r2SCAN+D3(BJ)+SOC run on trigonal Ti2TaMo3 (No. 156) finished: formation energy = -0.1 eV per atom
PET-OMAD-S (machine-learned potential) run on rhombohedral ordered In0.2Al0.8P0.6Sb0.4 (No. 160) finished: formation energy = -0.3 eV per atom
DFT-r2SCAN run on cubic Hf2PdGa (No. 225) finished: formation energy = -0.5 eV per atom
MS0 run on MnRhPtAl (F-43m) finished: formation energy = -0.9 eV per atom
HSE06+D3(BJ) run on monoclinic InGeS3 (No. 12) finished: formation energy = -0.6 eV per atom
PET-MAD-S 1.6 (machine-learned potential) run on InGaAl2P4 (Amm2) finished: formation energy = -0.6 eV per atom
BEEF-vdW run on NbIr2 (Cmcm) (remark: doubtful: it includes the strain energy of another functional's geometry) finished: formation energy = -0.5 eV per atom
DFT-r2SCAN run on tetragonal YAuZn2Ge (No. 107) finished: formation energy = -0.6 eV per atom
MACE-MPA-0 (machine-learned potential) run on trigonal ordered Ga0.75Al0.25P0.5Sb0.5 (No. 156) finished: formation energy = -0.2 eV per atom
DFT-r2SCAN run on tetragonal TaNi6Sn (No. 123) finished: formation energy = -0.2 eV per atom
DFT-PBEsol run on rhombohedral BaSrBiTaO6 (No. 146) finished: formation energy = -2.6 eV per atom
DFT (LDA) run on tetragonal SbGaO2S (No. 99) finished: formation energy = -1.5 eV per atom
DFT (LDA) run on rhombohedral HgZn3OTe3 (No. 160) (remark: doubtful: it includes the strain energy of another functional's geometry) finished: formation energy = -0.3 eV per atom
DFT-r2SCAN run on orthorhombic ordered Cs0.75Rb0.25HPo (No. 44) finished: formation energy = -0.6 eV per atom
DFT-r2SCAN run on monoclinic Ga3Al2Bi2Sb3 (No. 5) finished: formation energy = -0.1 eV per atom
DFT-PBEsol run on monoclinic ordered BaO4I0.5Br1.5 (No. 5) finished: formation energy = -0.9 eV per atom
DFT (LDA) run on cubic NaSr4B3N6 (No. 229) finished: formation energy = -1.5 eV per atom
PET-MAD-S 1.6 (machine-learned potential) run on Ga4N2PAs (Pmm2) finished: formation energy = -0.3 eV per atom
MS-PBEl run on rhombohedral Au2SnSb (No. 166) finished: formation energy = -0.2 eV per atom
DFT-PBEsol run on cubic Ba2ScZrO6 (No. 225) finished: formation energy = -3.2 eV per atom
DFT-HSE06 run on hexagonal CaPdO3 (No. 182) finished: formation energy = -1.5 eV per atom
optPBE-vdW run on trigonal CaMg2Sb2O8 (No. 147) finished: formation energy = -2.2 eV per atom
DFT (LDA) run on orthorhombic Ti2Ni2Ga (No. 65) (remark: doubtful: it includes the strain energy of another functional's geometry) finished: formation energy = -0.5 eV per atom
SG4 run on triclinic H2AlCl5 (No. 1) (remark: doubtful: it includes the strain energy of another functional's geometry) finished: formation energy = -1.0 eV per atom